gaseous methanesulfonic acid (MeSO3H), S atom (bonded to 3 O and C), isolated molecule by all-electron r²SCAN ΔSCF on r²SCAN+rVV10 geometries → S 2p3/2 XPS peak shift in binding energy, referenced to S with 2 bonded H neighbours in H₂S vapour 4.33 eV